Mo4Se3S5 (Cm), -3.6% biaxial strain in the (100) plane by HSE06@PBE -> calculated bandgap energy 1.48 eV
GaIn2As3 (Cmcm) by vdW-DF-C09 -> calculated bandgap energy 0.00 eV
trigonal LuMn2Sb2 (lutetium manganese antimonide) (P-3m1, No. 164) by DFT (PBEsol) -> calculated bandgap energy 0.00 eV
rhombohedral Bi1 H1 N1 Na1 (R3m, No. 160) by rev-vdW-DF2 -> direction-averaged hole mass m_h (harmonic mean) 0.518 m_e
orthorhombic Sc2AlAs3 (scandium aluminum arsenide) (Immm, No. 71) by PET-OMat-S (machine-learned potential) -> E_f -0.90 eV/atom
orthorhombic MnCoB2 (manganese cobalt boride) (Pmn2_1, No. 31) by PET-OMat-S (machine-learned potential) (remark: without LO-TO splitting) -> maximum zone-center phonon frequency (no LO-TO splitting) 728 cm-1
Li3Ag3F5Br (P3m1) by DFT (LDA) -> E_f -2.00 eV/atom
monoclinic CdHg4ZnTe6 (cadmium mercury zinc telluride) (Cm, No. 8) by DFT (PBEsol) -> calculated bandgap energy 0.00 eV
tetragonal Co-Pt-Al compound CoPtAl2 (P4/mmm, No. 123), (001) plane strained biaxially by +2% by DFT (PBE) -> lattice parameter along the a axis 3.062 angstrom, length of lattice vector c 5.770 angstrom, mass density 9.452 g/cm³, ⟨d_NN⟩ 2.573 angstrom, shortest center-to-vertex distance in the Co coordination polyhedron 2.542 angstrom, distance from Co to its farthest first-shell neighbor 2.542 angstrom
tetragonal HfWO5 (hafnium tungsten oxide) (I4mm, No. 107), pressurized to 5 GPa by HSE06@PBE -> calculated bandgap energy 3.36 eV
monoclinic Al2 As1 Ga2 N2 P1 (P2, No. 3), (001) plane strained biaxially by +1% by DFT (PBE) -> E_strained − E_unstrained 1.650 meV/atom, mean biaxial stress (tension positive) 1.602 GPa
PbSnP2 (R3m) by DFT (LDA) -> calculated E_g^dir 0.695 eV